Simulation summary

Compound	Space group	System	Theory	Remark	Result
interstitial H near the interface of SiO2 on Si0.75Ge0.25(110) strained to Si	-	9.5 Å into the Si0.75Ge0.25 from interface 2, bonded to 2 Si at charge +1, bonded to 1 Si at charge -1	TASK	one site in one model; a metastable level in HSE06; the same calculation in HSE06 missed its lab check	E(+1/0) − E_V, with E_V of Si0.75Ge0.25 0.54 eV; E(0/-1) − E_V, with E_V of Si0.75Ge0.25 0.14 eV
InAlP2 (P-4m2) with Zn on 6.25% of the In sites (6.8×10²⁰ cm⁻³)	-	ordered alloy, periodic array of neutral dopants, at the undoped r2SCAN lattice, no spin-orbit coupling	HSE06 on r²SCAN geometries	this method missed its lab check	hole optical effective mass along c from the rigid bands of the pristine host at equal carrier density 0.710 m_e; conductivity effective mass perpendicular to c for the undoped host with rigid bands at the same hole concentration 0.606 m_e
amorphous multicomponent oxide with In, Ga and Zn cations in a mole ratio of 1:1:2	-	O atom (bonded to 2 In and 2 Zn at 1.95 to 2.45 Å), undefected host, quenched structure no. 7	LAK on r²SCAN geometries	such values missed their lab check; a learned potential made the glass	¹⁷O quadrupole coupling constant (C_Q) -2.42 MHz
buckled-dimer Si0.5Ge0.5(100)p(2×2) surface without adsorbates	-	N atom (in C9H17HfN2; bonded to 2 C and Hf; one of 2 alike) of reacted HfCp(NMe2)3 (split into C9H17HfN2 (on Ge) and C2H6N (on Si)), surface coverage 0.82 nm⁻²	HSE06 ΔSCF on r²SCAN+rVV10 geometries	its lab check passed, but had no case like this; one random arrangement of the alloy; other products may be lower	N 1s binding energy (referenced to the vacuum level of the adsorbate-free surface, calibrated to one measured line) 403.10 eV
cubic diamond (carbon)	-	substitutional W atom, off-centre W configuration with q = +2, phonon–electron scattering omitted	PBEsol (partly with r²SCAN force constants) + T-matrix and Boltzmann transport	the same calculation in r2SCAN missed its lab check on dopants that give free carriers; from a small supercell, whose images affect the defect strongly	lattice thermal conductivity at room temperature for a defect concentration of 1 × 10¹⁷ cm⁻³ 2260 W/(m·K); lattice component of the thermal conductivity at room temperature with 1 × 10¹⁸ defects per cm³ 2020 W/(m·K); κ_ph (T = 300 K, n_def = 1 × 10¹⁹ cm⁻³) 1190 W/(m·K); phonon thermal conductivity at room temperature and a defect density of 1 × 10²⁰ cm⁻³ 327 W/(m·K)
monoclinic (P21/c) Hf0.5Zr0.5O2 with Sc on 6.25% of cation sites and H on 3.12% of anion sites	-	fully relaxed, single Hf15Zr15Sc2O62H2 SQS	r²SCAN+rVV10	-	average effective coordination number of O 3.5; mean bond distance of O to its bonded neighbours 2.132 Å; average effective coordination number of H 2.9; mean bond distance of H to its bonded neighbours 2.136 Å
amorphous multicomponent oxide with In, Ga and Zn cations in a mole ratio of 1:4:1	-	O atom (neighbours Ga at 1.84 Å (which has 4 O), Zn at 2.03 Å (4 O), In at 2.07 Å (5 O)), undefected host, quenched structure no. 6, broadening width 1 eV, energies corrected to reproduce the experimental peak in ZnO	r²SCAN with a full core hole	such values missed their lab check; a learned potential made the glass	O K-edge absorption threshold (taken at a cross-section of 0.25 Mb) 531.77 eV; intensity-weighted mean energy of the O K-edge absorption (528–548 eV) 538.45 eV; location of the 1st of 4 maxima in the O K-edge absorption cross-section 533.2 eV; photon energy of O K-edge absorption peak 2 of 4 536.9 eV; oxygen K-edge NEXAFS peak position (3rd peak out of 4) 538.8 eV; O K-edge XANES peak energy (peak 4 of 4) 545.0 eV
Pd2Si (dipalladium silicide)	P-62m, No. 189	dissolved Ni, rich limits from the elemental reference phases or the onset of spontaneous vacancy formation, neglecting secondary compound phases	RPBE on r²SCAN geometries	the same calculation in r2SCAN missed its lab check	activation energy for Pd-vacancy-mediated diffusion at equilibrium under Pd-rich conditions, referenced to the most stable site 2.80 eV; equilibrium E_a for Pd-vacancy-assisted diffusion from the ground-state site, Si-rich 1.43 eV
Zr(N(CH3)2)4(g) + HI(g) → Zr(N(CH3)2)3I(g) + HN(CH3)2(g)	-	-	r²SCAN-D4//ωB97X-D3(BJ)	the same calculation in ωB97M-V missed its lab check on transition metals' reaction enthalpies	enthalpy change of the reaction at 298 K -117.2 kJ mol⁻¹
CH3CH2OH* → CH3CH2O* + H* on Ru(0001) with 1.3 hfac ligands per nm² preadsorbed	-	1.59 nm² cell, hfac: hexafluoroacetylacetonate	rev-vdW-DF2	this method missed its lab check on clean surfaces' barriers; the barrier may be too high, as the path starts above the reactants' lowest state	E_TS − E_IS, with the adsorbed reactant as initial state 1.20 eV; reverse activation energy relative to the separately adsorbed products 1.66 eV
BN	F-43m	C on B's site next to a vacancy of B, charge +1, spin 3/2, about Cs symmetry, nucleus: N with 1 C at 1.45 Å and 2 B at 1.56 Å, 2.82 Å from the atom with the most spin	DFT-HSE06	-	N_p↑ − N_p↓ in the atom's PAW sphere 0.292 electrons
beta-trisilicon tetranitride	-	defect pair of antisite Si on the N sublattice and substitutional Hf on the Si site, charge state 0, total spin 1/2, N site with CN = 3 (avg. N–Si 1.74 Å), point group ≈ C1	DD-PBE0 on HSE06 geometries	-	net unpaired spin on all hafnium atoms combined 0.20 electrons; net unpaired spin on all nitrogen atoms combined 0.24 electrons; net unpaired spin on all silicon atoms combined 0.56 electrons
reaction Al(C2H5)(Cp)* → Al(C2H5)* + (Cp)* on Al/Ir-terminated IrAl(110)	-	-	harmonic transition-state theory on RPBE//rev-vdW-DF2	an adsorbate's ring lies on the surface, and has nearly left its metal; the barrier may be too low, as DFT didn't follow the whole path	log10 k_fwd (s⁻¹) at 200 °C 1.5; log10 k_fwd (s⁻¹) at 300 °C 3.6; log10 k_fwd (s⁻¹) at 400 °C 5.1
ordered Ga0.25Al0.75P	P-43m, No. 215	substitutional Be on the Ga site, chemically ordered alloy	DD-RSH-CAM + a hydrogenic model with r²SCAN's band mass	this method missed its lab check	(0/−) level relative to the valence band maximum 0.12 eV; (0/−) level's depth below the conduction band minimum 2.34 eV
H-passivated 4H-SiC(000-1), one H on each outermost C, after 8.1 H per nm² have been taken up	-	0.98 nm² supercell	r²SCAN+rVV10	a rebuilt layer, which a real surface needn't reach; from a provisional projection; on the hexagonally stacked one of this polytype's two terraces	back-bond strength as mean ICOHP before modification, C–Si bonds that stay intact at surface C bonding to 1 added H -7.23 eV; final-state average ICOHP of the unbroken back bonds to Si of surface C atoms having 1 added H neighbors -7.35 eV
In-Ga-O in the amorphous phase (In:Ga at. ratio 1:1)	-	O atom (neighbours Ga at 1.96 Å (which has 5 O), In at 2.17 Å (5 O), In at 2.19 Å (5 O), In at 2.37 Å (6 O); 2.93 Å from the defect) at interstitial H (charge -1; as H on metal; nearest metals In at 1.7 Å, Ga at 2.7 Å, In at 2.8 Å, Ga at 2.8 Å and Ga at 3.4 Å)	HSE06 on r²SCAN geometries	such values missed their lab check; a learned potential made the glass; usually not the lowest form at this charge	¹⁷O quadrupole coupling constant (C_Q) 3.67 MHz; quadrupolar asymmetry 0.58
near-surface S diffusion into the Si-terminated Mo3Si(110) slab	-	1.5 S/nm², most stable site at depth ≤ 2.15 Å → most stable site at 2.15–4.3 Å depth	RPBE on rescaled rev-vdW-DF2 geometries	not checked against measurements; a host atom moved far off its site; metastable, as a structure with a displaced host atom lies lower	overall ΔE‡ (no ZPE correction) 2.51 eV
W segregant at the Σ11 (332)[1-10] STGB in fcc Cu	-	replacing Cu at the most compressed boundary site, coverage of one solute atom per 1.20 nm²	DFT-r2SCAN	this method missed its lab check	ΔE_seg (bulk Cu substitutional reference, negative = exothermic segregation) -0.06 eV
reaction Ir(EtCp)(chd)* → Ir(chd)* + (EtCp)* on Ir(211) precovered with 1.6 (EtCp) per nm²	-	1.82 nm² cell, chd: 1,3-cyclohexadiene	r²SCAN+rVV10//rev-vdW-DF2	the same calculation in rev-vdW-DF2 missed its lab check on clean surfaces' barriers; the barrier may be far too high, as the path may not begin at the reactant's lowest pose	E_TS relative to the gas-phase reactant -2.95 eV
gas-phase conversion of Nb(CH3)3Cl2 to Nb(SiH3)(CH3)2Cl2 via silylation by Si2H6 with release of SiH3CH3	-	-	r²SCAN-D4//ωB97X-D3(BJ)	not checked against measurements	enthalpy change of the reaction at 298 K -3.5 kJ mol⁻¹
the first transition state in the aqueous oxidation of the Si-Si bond of SiF3-SiH2OH (a cluster model of silicon) by HO2⁻	-	3 further explicit waters, etchant at 1 mol/L, multistep oxidation; at this point: Si-O forms and 3 H transfers	B3LYP-D4/C-PCM	-	Si-Si bond distance (bond to the leaving group) 2.355 Å; imaginary frequency (absolute value) 197 1/cm; r(Si–O, forming) 1.868 Å; angle between the forming bond and the leaving-group bond 93 degrees
the reaction SiH3Cl* → SiH2Cl* + H* on Si-terminated CoSi2(111) precovered with 5.4 Co per nm²	-	1.12 nm² cell	rev-vdW-DF2	this method missed its lab check on clean surfaces' barriers; an adsorbed state may be short-lived; it may split as it lands; DFT didn't follow the whole path	E_TS − E_IS, with the adsorbed reactant as initial state 0.00 eV
wz-ZnO(10-10) surface, modified from bare by replacing O with 2 F (0.7 nm⁻²)	-	recoil ejection of Zn from the surface, kick along the outward normal to Zn, 2 Zn-O and 2 Zn-F bonds to the surface, 1.36 Å below the highest atom, 1.34 nm² cell at 0 K	PBEsol on r²SCAN geometries	not checked against measurements	ΔE for removal of neutral Zn to infinity (all atoms frozen) 7.13 eV
α-cristobalite SiO2(101) surface with 4.9 single silanol groups/nm²	-	reaction O-AlMe(OiPr)* + H2 → O-AlH(OiPr)* + CH4 (co-reactant's ligand exchange; following O-H* + AlMe2(OiPr) → O-AlMe(OiPr)* + CH4; the grafted Al is bonded to one O and one OH of the surface), cell area 1.63 nm²	HSE06-D3(BJ)//r²SCAN+rVV10	not checked against measurements	binding energy of the reactant to the surface (negative if bound) -0.08 eV; final-state energy with the by-product desorbed, referenced to the isolated reactants -0.21 eV; ΔE_rxn from separated reactants to products still adsorbed on the surface -0.40 eV; energy required to desorb the gaseous product 0.19 eV
sulfur-doped GaAlAs2 (P-4m2) containing 6.8×10²⁰ cm⁻³ of substitutional S_As (3.12% of that sublattice)	-	ordered alloy, neutral dopants in a periodic supercell, undoped r2SCAN lattice parameters, without SOC	LAK on r²SCAN geometries	the same calculation in HSE06 missed its lab check	optical effective mass along the c axis (undoped host, rigid bands, same electron concentration) 0.395 m_e; basal-plane (⊥ c) electron conductivity mass of the pristine host under equivalent rigid-band n-type doping 0.337 m_e
Si vacancy near the interface of SiO2 on Si(001) under 1.5% biaxial tension	-	Si side of interface 1, 2.1 Å in, site bound to 4 Si	HISS	one site in one model; shallow levels aren't counted; the defect moves or rebonds away from this site; includes a wider rearrangement of the stack; its rebonding leaves an atom further out short of a bond	equilibrium defect charge for the Fermi level at E_C of Si -1 e
ring species C(CH3)(SiI)CHCHCHCH adsorbed on HfSi(210) with Si as the outermost layer (b axis shortest, a axis longest)	-	-	rev-vdW-DF2	some starts fell apart, so it may be short-lived	internal Si-I bond length of the adsorbate 2.85 Å
single Ag atom adsorbed on the Ti(0001) surface at a biaxial tensile strain of 3%	-	-	r²SCAN+rVV10	this method missed its lab check on metal adatoms	E_ads (vs. isolated atom, negative = bound) -2.997 eV
Ga-Zn-O in the amorphous phase (Ga:Zn at. ratio 2:1)	-	O atom (bonded to 3 Ga; 3.00 Å from the defect) at an O vacancy (charge 0; the missing O was bonded to 2 Ga and 1 Zn; nearest metals Ga at 1.2 Å, Ga at 1.5 Å, Zn at 2.7 Å, Ga at 3.5 Å and Zn at 3.6 Å)	LAK on r²SCAN geometries	such values missed their lab check; a learned potential made the glass; includes a lasting rearrangement of the glass	¹⁷O quadrupole coupling constant (C_Q) 5.21 MHz
wurtzite-type GaN with chromium substituted on 16.7% of the cation sites	-	fully relaxed, single Ga40Cr8N48 SQS	DFT-HSE06	this method missed its lab check	theoretical E_gap (counting any defect levels) 1.7 eV
hydroxylated α-Al2O3 (0001) facet with bridge-bonded OH at a surface concentration of 15.3/nm²	-	Nb atom (bonded to 5 Cl, and to O of the surface) of intact adsorbed NbCl5, surface coverage 0.73 nm⁻²	r²SCAN ΔSCF on r²SCAN+rVV10 geometries	not checked against measurements; a bond of the surface opens; less sure, as electrons probably drifted into a level that the hole pulls down; less sure for a transition metal in a compound	shift in Nb 3d5/2 core ionisation energy relative to niobium attached to 5 Cl in NbCl5 gas -2.59 eV; screening term in ΔE_B(Nb 3d5/2) relative to Nb bound to 5 Cl in NbCl5(g) -1.26 eV
gaseous Zn(MeCp)2	-	name: bis(methylcyclopentadienyl)zinc	G0W0@ωB97X-D3(BJ)//ωB97X-D3(BJ)	not checked against measurements	ionisation energy of occupied level 8, counted from the highest, degenerate levels grouped 12.5 eV; ionisation energy of occupied level 9, counted from the highest, degenerate levels grouped 12.9 eV; ionisation energy of occupied level 10, counted from the highest, degenerate levels grouped 13.5 eV; ionisation energy of occupied level 11, counted from the highest, degenerate levels grouped 13.6 eV; ionisation energy of occupied level 12, counted from the highest, degenerate levels grouped 14.2 eV; ionisation energy of occupied level 13, counted from the highest, degenerate levels grouped 14.6 eV